Calculated properties

adsorbed AlH$_2$Cl on Ru(0001) by optB88-vdW//rev-vdW-DF2 (remark: the same calculation in rev-vdW-DF2 missed its lab check on binding energies) -> Gibbs adsorption energy within the harmonic approximation at 200 °C and 10 Pa -2.19 eV, Gibbs adsorption energy within the harmonic approximation at 300 °C and 10 Pa -1.94 eV, Gibbs adsorption energy within the harmonic approximation at 400 °C and 10 Pa -1.69 eV